The (110) surface of MnCoPd2 [Pmmm] (6.7 Å film) was studied in DFT (PBE), where its total magnetic moment per atom equals 1.65 Bohr magnetons per atom.
HfTiNb2O8 [C222] was studied in DFT (PBE), where its total magnetic moment per atom equals 0.10 Bohr magnetons per atom.
the (101) CsMn2P2 surface [I4/mmm] (10.9 Å thin film) was studied in DFT (PBEsol), where its total magnetic moment per atom equals 0.87 Bohr magnetons per atom.
the (010) CrTiHfN3 surface [Imm2] (4.3 Å thin film) was studied in optB88-vdW, where its total magnetic moment per atom equals 0.50 Bohr magnetons per atom.
Within DFT (PBEsol), Fe2PtPd [Pmmm] is found to have a total magnetic moment per atom of 1.61 Bohr magnetons per atom.
Eu3Zn6As4P2 [C2/m] was studied in PBE+D3(BJ)+U, where its total magnetic moment per atom equals 1.40 Bohr magnetons per atom.
Within r2SCAN meta-GGA, the (11-20) CoAg surface [P-6m2] (9.3 Å thin film) is found to have a total magnetic moment per atom of 0.92 Bohr magnetons per atom.
Within DFT (PBEsol), TiVMnCo [P4mm] is found to have a total magnetic moment per atom of 0.19 Bohr magnetons per atom.
Within r2SCAN meta-GGA, the (11-20) surface of NiPt [P-6m2] (6.7 Å film) is found to have a total magnetic moment per atom of 0.65 Bohr magnetons per atom.
Within DFT (PBEsol), the (110) surface of Heusler TiFe2Sn [Fm-3m] (6.3 Å film) is found to have a total magnetic moment per atom of 0.50 Bohr magnetons per atom.
A sheet of brucite-type H2FeO2 (layer count 3) was studied in vdW-DF, where its total magnetic moment per atom equals 0.80 Bohr magnetons per atom.
Within DFT (PBE), a (001) film of silver (≈10 Å thick, Ag → Fe substitution at the outermost Ag sites) is found to have a total magnetic moment per atom of 1.24 Bohr magnetons per atom.
The (110) surface of MnFe2Ni3 [Pmmm] (4.0 Å film) was studied in r2SCAN meta-GGA, where its total magnetic moment per atom equals 2.00 Bohr magnetons per atom.
GdCo2Ni3 [Cmmm] was studied in r2SCAN meta-GGA (remark: not the ground state), where its total magnetic moment per atom equals 1.92 Bohr magnetons per atom.
the (110) CoNiCu surface [I4mm] (3.5 Å thin film) was studied in r2SCAN meta-GGA, where its total magnetic moment per atom equals 0.91 Bohr magnetons per atom.
Within DFT (PBEsol), TaCrN2 [P-6] is found to have a total magnetic moment per atom of 0.28 Bohr magnetons per atom.